Task: estimate the DFT-PBE result for a (010)-oriented surface of GaIn2YN4 (space group Cm) (3.6-Å-thick slab).
Answer: ionization energy 4.19 eV

Q: What does DFT-r2SCAN give for a substitutional Ag impurity at the Hg site (AgHg) (next to 3 Se and 1 Te) in Hg2MgSeTe2 (space group P3m1) (Ag doping level: 25%)?
A: The lattice constant a is 4.496 Å, the lattice constant c is 10.93 Å, the mean distance from the doped site to its 4 nearest neighbours is 2.689 Å and the change in volume per atom is -2.672 %.

Task: estimate the DFT-PBEsol result for a freestanding sheet of In6Te3SeS2 (remark: doubtful).
Answer: electron affinity 4.41 eV

Q: What does DFT-PBE give for a (010)-oriented surface of Mo2Ti (space group P21/m) (8.8-Å-thick slab)?
A: The density of states within about 0.2 eV of the Fermi level is 1.078 states/eV per atom.

Q: What does DFT-PBEsol give for neutral Pt on the Ti site (PtTi) (site 2 of 4) in PtTiSi2 (space group Pm) (32 atoms/cell)?
A: The density of states within about 0.4 eV of the Fermi level is 0.560 states/eV per atom.

Q: What does PBEsol0 give for CdInAlO4 (space group R3m)?
A: The theoretical widest gap near the Fermi level is 3.083 eV and the theoretical gap between filled and empty levels is 3.083 eV.

Task: estimate the PBE+D3(BJ) result for a freestanding sheet of Mo2WNbS8 (space group Pm) (1-layer).
Answer: cleavage energy 0.59 J/m²

Task: estimate the HSE06@PBE result for ZrSi2N4 (space group Pm).
Answer: theoretical widest gap near the Fermi level 3.488 eV and theoretical gap between filled and empty levels 3.488 eV